## H interstitial at SiO2/4H-SiC interfaces on the two polar faces, 3.1 Å into the amorphous SiO2 from interface 2, the C face, (000-1), of 4H-SiC against SiO2, bonded to 1 O at charge +1, bonded to 1 O at charge -1
TASK results
remark: one site in one model; shallow levels aren't counted; its rebonding leaves an atom further out short of a bond; the H stays a proton, with its electrons on the stack's own atoms
trap charge state in equilibrium with EF at Ev of 4H-SiC: 0.00 e
equilibrium charge state at EF = EC in 4H-SiC: -1 e